Computed values

K3F2Br (Immm)
functional: PET-MAD-S 1.6 (machine-learned potential)
enthalpy of formation: -2.65 eV per atom

intermetallic Sr8PtBi5 (I-4), neutral Pt self-interstitial, relative to the pure elements, supercell of 28 atoms
functional: HSE06
remark: doubtful: it includes the strain energy of another functional's geometry
ΔEf: -0.95 eV

rock-salt CdTe (Fm-3m)
functional: HISS
theoretical Eg: 0.00 eV
expt.: CdTe (sphalerite, F-43m): band gap = 1.5 eV (at Γ)

cubic Laves phase ZrCr2, W replacing Zr, 1/8 substitution
functional: PBEsol
ΔE_sub: 0.28 eV

intermetallic Sc4ZrRh5 (P4/mmm), Ta replacing Zr, 1/4 substitution
functional: r2SCAN
ΔE_sub: 1.08 eV

magnesium platinum silicide Mg2Pt3Si (R-3m), neutral missing Mg atom, simulation box of 24 atoms
functional: r2SCAN
D(E) averaged from about 0.4 eV below to about 0.4 eV above EF: 0.264 states/eV per atom

iron cobalt telluride FeCoTe4 (P2/m)
functional: PBEsol+DMFT
max. long-lived d moment (PM state): 1.409 μ_B
max. instantaneous d moment: 2.056 μ_B
quasiparticle mass renormalization: 2.408

1T-SiTe2, I replacing Te, 1/36 substitution
functional: mBEEF
remark: doubtful
D(E) averaged from about 0.4 eV below to about 0.4 eV above EF: 0.306 states/eV per atom

lithium niobium tin fluoride Li4NbSnF12 (C2/m)
functional: r2SCAN
remark: doubtful: the average over energy may be far from the value at the Fermi level itself, and can even change the other way
D(E) averaged from about 0.4 eV below to about 0.4 eV above EF: 0.456 states/eV per atom

calcium iron silicide CaFe2Si2 (Fmmm)
functional: PET-OMat-S (machine-learned potential)
Voigt–Reuss–Hill shear modulus: 60.53 GPa
Young's modulus (Voigt–Reuss–Hill average): 150.2 GPa
Poisson's ratio (Hill): 0.241
polycrystalline longitudinal sound velocity: 6.284 km/s
shear sound speed (polycrystalline): 3.673 km/s
elastic-constant Debye temperature TD: 487.5 K

ruthenium silver bismuth oxide RuAgBi2O6 (R3), neutral Cu at an interstitial site, relative to the pure elements, supercell of 30 atoms
functional: HSE06
remark: doubtful: it includes the strain energy of another functional's geometry
ΔEf: 0.71 eV

MgZr2Pt2 (P4/mbm), neutral Pt vacancy, 30-atom cell, from the pure elements
functional: vdW-DF2
remark: doubtful: it includes the strain energy of another functional's geometry
ΔEf: 2.39 eV